{"compound": "gas-phase protolysis MnCp2 + CH3SH → Mn(CH3S)Cp + CpH", "method": "transition-state theory with Eckart tunneling on PW6B95-D3(BJ)//ωB97X-D3(BJ)", "remark": "the same calculation in ωB97M-V missed its lab check on rates; a ground state's spin is unsure", "log₁₀[k_∞(100 °C)/(cm³ molec⁻¹ s⁻¹)]": -17.8, "log₁₀[k_∞(200 °C)/(cm³ molec⁻¹ s⁻¹)]": -17.0, "log₁₀[k_∞(300 °C)/(cm³ molec⁻¹ s⁻¹)]": -16.5, "log₁₀[k_∞(400 °C)/(cm³ molec⁻¹ s⁻¹)]": -16.1}
{"compound": "the gas-phase ligand exchange Ir(EtCp)(CO)2 + Al(CH3)3 → Ir(CH3)(CO)2 + Al(EtCp)(CH3)2", "method": "transition-state theory with Eckart tunneling on r2SCAN-D4//ωB97X-D3(BJ)", "remark": "not checked against measurements", "log₁₀[k_∞(100 °C)/(cm³ molec⁻¹ s⁻¹)]": -30.7, "log₁₀[k_∞(200 °C)/(cm³ molec⁻¹ s⁻¹)]": -27.0, "log₁₀[k_∞(300 °C)/(cm³ molec⁻¹ s⁻¹)]": -25.0, "log₁₀[k_∞(400 °C)/(cm³ molec⁻¹ s⁻¹)]": -23.5}